{"formula": "amorphous In-Zn oxide (In:Zn = 5:1)", "case": "O atom (of those within 4 Å) whose 1s level changes most at an O vacancy holding one H (charge +1)", "xc": "LAK ΔSCF on r2SCAN geometries", "remark": "not checked against measurements; a learned potential made the glass; without the cell's charged background, about 0.2 eV higher per unit of positive charge; some sites include a lasting rearrangement of the glass", "average O 1s chemical shift from the mean oxygen binding energy in the defect-free film (21 sites) [eV]": 0.19, "ΔBE(O 1s) relative to the O mean in the defect-free film (min of 21 sites) [eV]": -0.30, "O 1s core-level shift (CLS) from the mean O 1s BE of the defect-free film, maximum across 21 sites [eV]": 0.71, "chemical shift of the O 1s binding energy with respect to its average in the defect-free film, averaged over the 8 O atoms bound to 3 In and 1 Zn [eV]": 0.35, "O 1s ⟨ΔEb⟩ over the 9 sites with bonds to 4 In (zero at the mean O binding energy of the film without defects) [eV]": 0.06}
{"formula": "amorphous SiO₂ on an amorphous InGaZnO₄ substrate", "case": "O atom (bonded to 1 Si at 1.68 Å and 2 In at 2.11 to 2.29 Å; 2.8 Å from the defect's centre; 0.3 Å into the amorphous SiO2 from the interface) at an O vacancy with added Cl (charge +1; 1.5 Å into the amorphous InGaZnO4 from the interface) in a stack", "xc": "PBEsol ΔSCF on HSE06 geometries", "remark": "atoms' shifts narrowly missed their lab check; one small model of the interface; includes this model's interface dipole", "O 1s core-level shift with respect to the mean binding energy in the interior of a-InGaZnO₄ without the defect [eV]": 1.71, "initial-state component of the O 1s binding-energy shift, referenced to the average peak position inside the pristine a-InGaZnO₄ [eV]": 1.20, "O 1s binding energy shift arising from final-state effects, relative to the average line inside the amorphous InGaZnO₄ in the absence of the defect [eV]": 0.51}
{"formula": "hydroxylated α-Al₂O₃(0001) (15.3 bridging OH/nm²)", "case": "O atom (in C5CrO5; bonded to C; 2.7 Å above the adsorbate-free surface's top heavy atom; one of 4 alike) of the adsorbed product of the step Cr(CO)6 → Cr(CO)5* + CO, surface coverage 0.73 nm⁻²", "xc": "PBEsol ΔSCF on r2SCAN+rVV10 geometries", "remark": "not checked against measurements; the product may have lower forms", "O 1s core-level shift (CLS) from the line of O bound to C in gas-phase Cr(CO)₆ [eV]": -2.14}
{"formula": "amorphous Al2O3 on amorphous InGaZnO4", "case": "O atom (bonded to 1 W at 1.78 Å and 2 Zn at 2.07 to 2.30 Å; bonded to the added W; 5.3 Å into the amorphous InGaZnO4 from the interface) at W on Ga's site with added H (charge +4; 6.7 Å into the amorphous InGaZnO4 from the interface) in a stack", "xc": "PBEsol ΔSCF on HSE06 geometries", "remark": "atoms' shifts narrowly missed their lab check; one small model of the interface; includes a wider rearrangement of the stack", "O 1s BE shift vs. the same atom without the defect [eV]": 0.66, "initial-state term of ΔEB(O 1s) relative to the same atom in the defect-free model [eV]": 0.99, "final-state relaxation contribution to the O 1s BE shift vs. the same atom with no defect [eV]": -0.33}
{"formula": "hydroxylated anatase TiO₂(001) slab with 4.7 terminally bound OH per nm² of surface", "case": "O atom (bonded to C and Hf, and to Ti of the surface; one of 3 alike) of intact adsorbed Hf(OMe)4, surface coverage 0.78 nm⁻²", "xc": "PBEsol ΔSCF on r2SCAN+rVV10 geometries", "remark": "not checked against measurements; the real surface's full reconstruction is left out", "change in oxygen 1s binding energy from that of oxygen bonded to carbon and hafnium in hafnium(IV) methoxide vapour [eV]": 0.25}
{"formula": "amorphous In-Ga mixed oxide with a molar In-to-Ga ratio of 2:1", "case": "O atom (of a hydroxyl; neighbours Ga at 2.18 Å (which has 6 O), In at 2.22 Å (5 O), In at 2.45 Å (6 O); H at 0.967 Å; 0.97 Å from the defect) at an O vacancy holding two H (charge +2; as one H on metal and a hydroxyl; the missing O was bonded to 2 In and 1 Ga; nearest metals Ga at 1.9 Å, In at 2.2 Å, In at 2.2 Å, In at 3.4 Å and In at 3.7 Å)", "xc": "LAK ΔSCF on r2SCAN geometries", "remark": "a learned potential made the glass; without the cell's charged background, about 0.2 eV higher per unit of positive charge", "EB(O 1s) − ⟨EB(O 1s, defect-free film)⟩ [eV]": 1.94}
{"formula": "amorphous In-Zn oxide (In:Zn = 1:1)", "case": "O atom (neighbours Zn at 2.06 Å (which has 4 O), Zn at 2.17 Å (5 O), In at 2.22 Å (6 O), In at 2.29 Å (6 O), In at 2.29 Å (6 O)), defect-free, quenched sample 6", "xc": "HSE06 ΔSCF on r2SCAN geometries", "remark": "not checked against measurements; a learned potential made the glass", "EB(O 1s) − ⟨EB(O 1s, defect-free film)⟩ [eV]": -0.16}
{"formula": "(0001) face of beta-Si₃N₄ bearing 6.0 NH₂ and 6.0 NH species per square nanometre", "case": "O atom (in a molecule with no bond to the surface; bonded to H and O; donating an H bond to N; one of 2 alike) of intact adsorbed H2O2, surface coverage 0.67 nm⁻²", "xc": "r2SCAN ΔSCF on r2SCAN+rVV10 geometries", "remark": "not checked against measurements; less sure, as electrons probably drifted into a level that the hole pulls down", "O 1s CLS vs. gaseous H₂O₂ (O site bonded to H and O) [eV]": -4.14, "final-state contribution to the O 1s core-level shift vs. gas-phase H₂O₂ O bonded to H and O [eV]": -2.21}
{"formula": "HfO₂ on (001)-oriented Si", "case": "O atom (bonded to 4 Hf at 2.09 to 2.26 Å; 2.5 Å from the defect's centre; 3.9 Å into the amorphous HfO2 from the interface) at an O vacancy (charge 0; 5.3 Å into the amorphous HfO2 from the interface) in a stack", "xc": "PBEsol ΔSCF on HSE06 geometries", "remark": "atoms' shifts narrowly missed their lab check; one small model of the interface", "O 1s BE shift vs. the same atom without the defect [eV]": 0.08, "initial-state term of ΔEB(O 1s) relative to the same atom in the defect-free model [eV]": 0.21, "final-state relaxation contribution to the O 1s BE shift vs. the same atom with no defect [eV]": -0.13}
{"formula": "amorphous InGaZnO_x (In/Ga/Zn molar ratio 3/1/1)", "case": "O atom (neighbours Zn at 1.94 Å (which has 3 O), Zn at 2.10 Å (4 O), In at 2.11 Å (5 O), In at 2.12 Å (5 O); 3.13 Å from the defect) at an O vacancy holding one H (charge +1; as H on metal; the missing O was bonded to 3 In and 1 Zn; nearest metals In at 2.1 Å, In at 2.2 Å, Zn at 2.6 Å, In at 2.7 Å and Zn at 2.9 Å)", "xc": "HSE06 ΔSCF on r2SCAN geometries", "remark": "not checked against measurements; a learned potential made the glass; without the cell's charged background, about 0.2 eV higher per unit of positive charge", "EB(O 1s) − ⟨EB(O 1s, defect-free film)⟩ [eV]": 0.51}
{"formula": "amorphous InGaZnO_x (In/Ga/Zn molar ratio 2/3/1)", "case": "O atom (of those within 4 Å) whose 1s level changes most at an O vacancy (charge +2)", "xc": "LAK ΔSCF on r2SCAN geometries", "remark": "not checked against measurements; a learned potential made the glass; without the cell's charged background, about 0.2 eV higher per unit of positive charge; some sites include a lasting rearrangement of the glass", "mean O 1s core-level binding-energy shift over the 4 sites bonded to 1 In, 2 Ga and 1 Zn (relative to the O mean in the defect-free film) [eV]": 0.37}
{"formula": "SiO₂-covered 4H-SiC(11̄00)", "case": "O atom (bonded to 1 C at 1.34 Å and 1 Si at 1.64 Å with an angle of 139°; bonded to the added C; 1.3 Å into the amorphous SiO2 from the interface) at interstitial C (charge -1; spin moment 1 μB; 1.2 Å into the amorphous SiO2 from the interface) in a stack", "xc": "HSE06 ΔSCF", "remark": "atoms' shifts narrowly missed their lab check; one small model of the interface; the mean of any spin-split line", "O 1s core-level shift with respect to the mean binding energy in the interior of a-SiO₂ without the defect [eV]": -0.80}
{"formula": "hexagonal La₂O₃(0001) hydroxylated to 10.0 OH groups/nm²", "case": "surface O atom (bonded to 3 La, and to W of the adsorbate; 0.7 Å below the adsorbate-free surface's top heavy atom) beside the adsorbed product of the step O-H* + WF6 → O-WF5* + HF, surface coverage 0.83 nm⁻²", "xc": "r2SCAN ΔSCF on r2SCAN+rVV10 geometries", "remark": "its lab check passed, but had no case like this; one of several forms of this termination; the surface is metastable, as it has a lower form; the substrate's O line converged slowly; the product may have lower forms; a little less sure, as it converged slowly", "ΔEB(O 1s) relative to the substrate line [eV]": 1.88, "final-state relaxation term in BE(O 1s) − BE(substrate O 1s) [eV]": 0.38}
{"formula": "SiO₂ on (001)-oriented Si", "case": "O atom (bonded to 2 Si at 1.63 to 1.64 Å with an angle of 149°; 1.6 Å from the defect's centre; 0.7 Å into the Si from the interface) at a Si dangling bond (backed by two Si and one O) (charge 0; spin moment 1 μB; 1.3 Å into the Si from the interface) in a stack", "xc": "r2SCAN ΔSCF on HSE06 geometries", "remark": "atoms' shifts narrowly missed their lab check; one small model of the interface; the mean of any spin-split line", "O 1s BE shift vs. the same atom without the defect [eV]": -0.09}
{"formula": "amorphous HfO2 on amorphous In3GaZn2O8", "case": "O atom (bonded to 1 H at 0.96 Å, 1 Zn at 2.07 Å and 2 Hf at 2.28 to 2.53 Å; bonded to the added H; 0.3 Å into the amorphous In3GaZn2O8 from the interface) at N on O's site with added H (charge +6; 1.2 Å into the amorphous In3GaZn2O8 from the interface) in a stack", "xc": "HSE06 ΔSCF", "remark": "atoms' shifts narrowly missed their lab check; one small model of the interface; includes a wider rearrangement of the stack; atoms move off their sites", "O 1s BE shift vs. the same atom without the defect [eV]": 2.52}
{"formula": "B4 zinc monoxide", "case": "complex formed by a Cu atom occupying a Zn lattice site and a Ga atom occupying a Zn lattice site, charge 0, atom: O with 1 Ga at 1.83 Å, 2 Zn at 1.97 Å and 1 Cu at 2.38 Å, 1.8 Å from the defect", "xc": "r2SCAN ΔSCF", "remark": "such values missed their lab check", "EB(O 1s) − EB(O 1s, perfect crystal) [eV]": 0.01, "initial-state contribution to the O 1s core-level shift relative to the perfect crystal [eV]": 0.02, "final-state contribution to the O 1s core-level shift relative to the perfect crystal [eV]": -0.01}
{"formula": "Al2O3 on GaN(0001)", "case": "O atom (bonded to 3 Al at 1.72 to 1.91 Å; 4.0 Å from the defect's centre; 3.4 Å into the amorphous Al2O3 from the interface at the N face (000-1) of GaN) at interstitial H (charge -1; 5.2 Å into the amorphous Al2O3 from the interface at the Ga face (0001) of GaN) in a stack", "xc": "PBEsol ΔSCF on HSE06 geometries", "remark": "atoms' shifts narrowly missed their lab check; one small model of the interface; the glass has partly ordered; atoms move off their sites", "O 1s core-level shift with respect to the mean binding energy in the interior of a-Al₂O₃ without the defect [eV]": -0.91, "initial-state component of the O 1s binding-energy shift, referenced to the average peak position inside the pristine a-Al₂O₃ [eV]": -0.81, "O 1s binding energy shift arising from final-state effects, relative to the average line inside the amorphous Al₂O₃ in the absence of the defect [eV]": -0.10}
{"formula": "orthorhombic Hf₀.₅Zr₀.₅O₂(100) film on an amorphous Al₂O₃ substrate", "case": "O atom (bonded to 3 Al at 1.81 to 1.83 Å; 2.6 Å from the defect's centre; 2.3 Å into the amorphous Al2O3 from the interface) at an O vacancy (charge +2; at the interface) in a stack", "xc": "r2SCAN ΔSCF on HSE06 geometries", "remark": "atoms' shifts narrowly missed their lab check; one small model of the interface; the alloy is an ordered stand-in; includes this model's interface dipole", "chemical shift of the O 1s line relative to its mean in defect-free orthorhombic Hf₀.₅Zr₀.₅O₂ [eV]": 1.43}
{"formula": "amorphous In-Zn mixed oxide with a molar In-to-Zn ratio of 1:3", "case": "O atom (of a hydroxyl; neighbours Zn at 1.99 Å (which has 4 O), Zn at 1.99 Å (3 O), Zn at 2.25 Å (4 O); H at 0.993 Å; 0.99 Å from the defect) at an O vacancy holding two H (charge +2; as one H on metal and a hydroxyl; the missing O was bonded to 4 Zn; nearest metals Zn at 1.9 Å, Zn at 1.9 Å, Zn at 2.1 Å, Zn at 3.2 Å and Zn at 3.4 Å)", "xc": "LAK ΔSCF on r2SCAN geometries", "remark": "a learned potential made the glass; without the cell's charged background, about 0.2 eV higher per unit of positive charge", "EB(O 1s) − ⟨EB(O 1s, defect-free film)⟩ [eV]": 2.13}
{"formula": "amorphous HfO₂ on an amorphous SiO₂ substrate", "case": "O atom (bonded to 3 Hf at 2.06 to 2.22 Å; 2.2 Å from the defect's centre; 2.2 Å into the amorphous HfO2 from the interface) at an O vacancy with added H (charge +1; 1.2 Å into the amorphous HfO2 from the interface) in a stack", "xc": "HSE06 ΔSCF", "remark": "atoms' shifts narrowly missed their lab check; one small model of the interface", "O 1s BE shift vs. the same atom without the defect [eV]": 0.38}
{"formula": "orthorhombic Hf₀.₅Zr₀.₅O₂(100) film on an amorphous SiO₂ substrate", "case": "O atom (bonded to 1 H at 0.96 Å, 2 Hf at 2.21 to 2.37 Å and 1 Zr at 2.29 Å; bonded to the added H; 4.5 Å into the orthorhombic Hf0.5Zr0.5O2 from the interface) at interstitial H (charge +1; 3.9 Å into the orthorhombic Hf0.5Zr0.5O2 from the interface) in a stack", "xc": "PBEsol ΔSCF on HSE06 geometries", "remark": "atoms' shifts narrowly missed their lab check; one small model of the interface; the alloy is an ordered stand-in", "O 1s BE shift vs. the same atom without the defect [eV]": 2.37, "initial-state term of ΔEB(O 1s) relative to the same atom in the defect-free model [eV]": 1.64, "final-state relaxation contribution to the O 1s BE shift vs. the same atom with no defect [eV]": 0.73}
{"formula": "SiO2 on Si0.75Ge0.25(001) strained to Si", "case": "O atom (bonded to 2 Si at 1.62 to 1.68 Å with an angle of 124°; 2.6 Å from the defect's centre; 1.5 Å into the amorphous SiO2 from the interface) at an O vacancy (charge 0; 1.8 Å into the amorphous SiO2 from the interface) in a stack", "xc": "PBEsol ΔSCF on HSE06 geometries", "remark": "atoms' shifts narrowly missed their lab check; one small model of the interface; the alloy is an ordered stand-in", "O 1s BE shift vs. the same atom without the defect [eV]": -0.31, "initial-state term of ΔEB(O 1s) relative to the same atom in the defect-free model [eV]": -0.08, "final-state relaxation contribution to the O 1s BE shift vs. the same atom with no defect [eV]": -0.23}
{"formula": "fluorinated bixbyite In2O3(111), with 3.4 bridging F per nm²", "case": "O atom (in CHO2; bonded to C, and to In of the surface; one of 2 alike) of reacted HCOOH (split into CHO2 (on In) and H (on O)), coverage 0.56 per nm²", "xc": "PBEsol ΔSCF on r2SCAN+rVV10 geometries", "remark": "not checked against measurements; other products may be lower", "O 1s core-level shift (CLS) from the line of O bound to C in gas-phase HCOOH [eV]": -1.29}
{"formula": "amorphous InGaZnO_x (In/Ga/Zn molar ratio 5/1/6)", "case": "O atom (neighbours Zn at 2.01 Å (which has 4 O), In at 2.09 Å (4 O), In at 2.24 Å (5 O), In at 2.28 Å (6 O); 2.61 Å from the defect) at an O vacancy (charge 0; the missing O was bonded to 3 In and 1 Zn; nearest metals Zn at 1.6 Å, In at 2.1 Å, In at 2.3 Å, In at 2.8 Å and In at 2.9 Å)", "xc": "HSE06 ΔSCF on r2SCAN geometries", "remark": "not checked against measurements; a learned potential made the glass", "EB(O 1s) − ⟨EB(O 1s, defect-free film)⟩ [eV]": 0.46}
{"formula": "(010)-oriented monoclinic ZrO₂ between two (001)-oriented TiN electrodes with O added at an areal density of 5.5 nm⁻²", "case": "O atom (bonded to 1 Ti at 1.95 Å and 2 Zr at 1.99 to 2.49 Å; 2.8 Å from the defect's centre; 2.0 Å into the monoclinic ZrO2(010) from the electrode's outer plane) at F on N's site (in the electrode's outer plane) in a stack", "xc": "LAK ΔSCF on r2SCAN geometries", "remark": "atoms' shifts narrowly missed their lab check; one small model of the interface", "O 1s BE shift vs. the same atom without the defect [eV]": -0.32}
{"formula": "amorphous Ga-Zn mixed oxide with a molar Ga-to-Zn ratio of 2:1", "case": "O atom (of those within 4 Å) whose 1s level changes most at an O vacancy holding one H (charge +1)", "xc": "HSE06 ΔSCF on r2SCAN geometries", "remark": "not checked against measurements; a learned potential made the glass; without the cell's charged background, about 0.2 eV higher per unit of positive charge; some sites include a lasting rearrangement of the glass", "average O 1s chemical shift from the mean oxygen binding energy in the defect-free film (25 sites) [eV]": 0.23, "ΔBE(O 1s) relative to the O mean in the defect-free film (min of 25 sites) [eV]": -0.89, "O 1s core-level shift (CLS) from the mean O 1s BE of the defect-free film, maximum across 25 sites [eV]": 1.22, "chemical shift of the O 1s binding energy with respect to its average in the defect-free film, averaged over the 7 O atoms bound to 2 Ga and 1 Zn [eV]": -0.05, "chemical shift of the O 1s binding energy with respect to its average in the defect-free film, averaged over the 3 O atoms bound to 2 Ga and 2 Zn [eV]": 0.52, "O 1s ⟨ΔEb⟩ over the 8 sites with bonds to 3 Ga (zero at the mean O binding energy of the film without defects) [eV]": 0.71}
{"formula": "a-HfO₂ on monolayer WS₂", "case": "O atom (bonded to 2 Hf at 1.89 to 2.07 Å with an angle of 144°; 0.0 Å from the defect's centre; 2.0 Å into the amorphous HfO2 from the interface) at an O dangling bond (backed by one Hf) (charge -1; 2.0 Å into the amorphous HfO2 from the interface) in a stack", "xc": "HSE06 ΔSCF on HSE06+D3(BJ) geometries", "remark": "atoms' shifts narrowly missed their lab check; one small model of the interface", "O 1s BE shift vs. the same atom without the defect [eV]": -1.55}
{"formula": "bare Al(111)", "case": "O atom (in C5H7O2; bonded to C, and to Al of the surface; one of 2 alike) of the adsorbed product of the step Cu(acac)2 → Cu(acac)* + acac*, coverage 0.91 per nm²", "xc": "PBEsol ΔSCF on r2SCAN+rVV10 geometries", "remark": "not checked against measurements; the product may have lower forms", "XPS chemical shift of O 1s vs. O bonded to 2 H in H₂O(g) (adsorbate-free surface work function added) [eV]": -3.97}
{"formula": "SiO₂/Si₃N₄ stack", "case": "added O atom (bonded to 2 Si at 1.59 to 1.66 Å with an angle of 124°; 0.8 Å into the amorphous SiO2 from the interface) at interstitial O (charge -2; 0.8 Å into the amorphous SiO2 from the interface) in a stack", "xc": "HSE06 ΔSCF", "remark": "atoms' shifts narrowly missed their lab check; one small model of the interface; atoms move off their sites", "O 1s core-level shift with respect to the mean binding energy in the interior of a-SiO₂ without the defect [eV]": -2.43}
{"formula": "amorphous Al2O3 on amorphous In3GaZn2O8", "case": "O atom (bonded to 3 Al at 1.77 to 1.88 Å; 2.4 Å from the defect's centre; 2.7 Å into the amorphous Al2O3 from the interface) at an O vacancy (charge +2; 3.3 Å into the amorphous Al2O3 from the interface) in a stack", "xc": "r2SCAN ΔSCF on HSE06 geometries", "remark": "atoms' shifts narrowly missed their lab check; one small model of the interface; includes a wider rearrangement of the stack", "O 1s BE shift vs. the same atom without the defect [eV]": 1.00}
{"formula": "amorphous In-Zn oxide (In:Zn = 1:2)", "case": "O atom (neighbours In at 2.09 Å (which has 5 O), In at 2.22 Å (6 O), In at 2.29 Å (6 O), In at 2.31 Å (6 O)), defect-free, quenched sample 6", "xc": "HSE06 ΔSCF on r2SCAN geometries", "remark": "not checked against measurements; a learned potential made the glass", "EB(O 1s) − ⟨EB(O 1s, defect-free film)⟩ [eV]": -0.21}
{"formula": "amorphous In-Ga mixed oxide with a molar In-to-Ga ratio of 3:1", "case": "O atom (of a hydroxyl; neighbours In at 2.19 Å (which has 5 O), In at 2.21 Å (6 O); H at 0.972 Å; 0.97 Å from the defect) at interstitial H (charge +1; as a hydroxyl; nearest metals In at 2.4 Å, In at 2.6 Å, Ga at 2.8 Å, In at 2.8 Å and In at 3.0 Å)", "xc": "LAK ΔSCF on r2SCAN geometries", "remark": "a learned potential made the glass; includes a lasting rearrangement of the glass; without the cell's charged background, about 0.2 eV higher per unit of positive charge", "EB(O 1s) − ⟨EB(O 1s, defect-free film)⟩ [eV]": 1.48}